* trigonal Pr$_{2}$O$_{2}$S (01$\bar{1}$1) on cubic LiCl (100): r2SCAN+rVV10 ideal work of separation 0.503 J/m^2, shortest distance across the interface 1.87 Å, interfacial dipole energy -0.423 eV
* Ta (110) on Al-terminated Ti$_{2}$AlN (0001): r2SCAN+rVV10 ideal work of separation 4.07 J/m^2, adhesion energy W$_{ad}$ (capped at twice the metal's surface energy) 4.07 J/m^2, Young contact angle θ$_{Y}$ 64.9 °, equilibrium interfacial distance d$_{0}$ 2.24 Å
* perovskite YCrO$_{3}$ (100) on cubic ZnS (110): r2SCAN+rVV10 ideal work of separation 1.26 J/m^2, shortest distance across the interface 2.01 Å, interfacial dipole energy -0.907 eV
* tetragonal Bi$_{2}$O$_{2}$Se (103) on half-Heusler VFeSb (110): r2SCAN+rVV10 ideal work of separation 1.84 J/m^2, shortest distance across the interface 1.77 Å, interfacial dipole energy 0.323 eV
* cubic La (111) on hexagonal MoS$_{2}$ (0001): r2SCAN+rVV10 (remark: this method failed a lab check: work of separation) ideal work of separation 1.43 J/m^2
* P63/mmc Ti2InN(0001) on Fd-3m Si(100): r2SCAN+rVV10 (remark: this method failed a lab check: work of separation) ideal work of separation 3.76 J/m^2
* rock-salt NdTe (100) on chalcopyrite CuInTe$_{2}$ (110), coincidence cell 2: r2SCAN+rVV10 (remark: this method failed a lab check: work of separation) ideal work of separation 0.869 J/m^2
* P21/c ZrO2(111) on P-4m2 InGaAs2(100) [zincblende (110)]: r2SCAN+rVV10 ideal work of separation 0.740 J/m^2, shortest distance across the interface 1.92 Å, interfacial dipole energy -0.170 eV
* hexagonal Cr$_{2}$AlC (0001) on orthorhombic YGe (001): r2SCAN+rVV10 ideal work of separation 3.04 J/m^2, shortest distance across the interface 2.41 Å, ΔΦ (film relative to the substrate) 1.50 eV
* tetragonal HgCdTe$_{2}$ (112) [zincblende (110)] on tetragonal CuGaS$_{2}$ (110): r2SCAN+rVV10 ideal work of separation 0.261 J/m^2, shortest distance across the interface 2.47 Å, interfacial dipole energy -0.424 eV
* F-43m VFeSb(110) on F-43m BeTe(110): r2SCAN+rVV10 ideal work of separation 2.10 J/m^2, shortest distance across the interface 2.46 Å, interfacial dipole energy 0.302 eV
* cubic YP (100) on cubic BeSe (110): r2SCAN+rVV10 (remark: this method failed a lab check: work of separation) ideal work of separation 0.332 J/m^2